DFT results

- YGaF6 in Fm-3m, (100) surface, ending in F over YGaF4: r²SCAN specific surface energy 0.73 J m-2
- orthorhombic YCoGe (yttrium cobalt germanide) in #62, (100) surface, terminated by Y over Co: r²SCAN specific surface energy 1.66 J m-2
- Zr3AsN in Cmcm, (130) surface, ending in As over Zr: r²SCAN specific surface energy 1.41 J m-2
- trigonal BaPtTaO$_{6}$ (barium platinum tantalum oxide) in #149, (11$\bar{2}$2) surface, terminated by O over 2 O: r²SCAN specific surface energy 0.74 J m-2